Calculated properties

perovskite calcium zirconium sulfide (Pnma)
functional: strained cells' levels (r2SCAN, without spin-orbit coupling)
deformation potential E_def of the valence band: 2.5 eV

inverse spinel Zn2SnO4 (Imma)
functional: strained cells' levels (r2SCAN, without spin-orbit coupling)
deformation potential E_def of the valence band: 1.9 eV

Cu2BeSiTe4 (I-42m)
functional: strained cells' levels (r2SCAN, without spin-orbit coupling)
deformation potential E_def of the valence band: 2.0 eV

lead selenohypodiphosphate (P2_1/c)
functional: strained cells' levels (r2SCAN, without spin-orbit coupling)
deformation potential E_def of the valence band: 1.2 eV

SbSiTe3 (R-3)
functional: strained cells' levels (r2SCAN, without spin-orbit coupling)
deformation potential E_def of the valence band: 3.2 eV

sodium indate (R-3m)
functional: strained cells' levels (r2SCAN, without spin-orbit coupling)
deformation potential E_def of the valence band: 1.9 eV

Ag2GaInTe4 (I-4)
functional: strained cells' levels (r2SCAN, without spin-orbit coupling)
deformation potential E_def of the valence band: 2.9 eV

Cd2Zn2TeS3 (C2)
functional: strained cells' levels (r2SCAN, without spin-orbit coupling)
deformation potential E_def of the valence band: 1.9 eV

BMg2N3Zn (P6_3/mmc)
functional: strained cells' levels (r2SCAN, without spin-orbit coupling)
deformation potential E_def of the valence band: 2.5 eV

Bi4Se3Te3 (R3m)
functional: strained cells' levels (r2SCAN, without spin-orbit coupling)
deformation potential E_def of the valence band: 5.4 eV

AsIn3Se4Zn (P1)
functional: strained cells' levels (r2SCAN, without spin-orbit coupling)
deformation potential E_def of the valence band: 1.8 eV

Ga4Sb2SiTe (I-42m)
functional: strained cells' levels (r2SCAN, without spin-orbit coupling)
deformation potential E_def of the valence band: 2.0 eV

BPSi2 (I-42d)
functional: strained cells' levels (r2SCAN, without spin-orbit coupling)
deformation potential E_def of the valence band: 3.1 eV

Hg2MgSe3 (Imm2)
functional: strained cells' levels (r2SCAN, without spin-orbit coupling)
deformation potential E_def of the valence band: 1.6 eV

CaSc2Te4 (C2/m), temperature: 300, bands: hse06, carriers: holes, doping: 19
functional: strained cells' levels (r2SCAN, without spin-orbit coupling)
deformation potential E_def of the valence band: 2.3 eV

BrPSr2 (R-3m)
functional: strained cells' levels (r2SCAN, without spin-orbit coupling)
deformation potential E_def of the valence band: 1.7 eV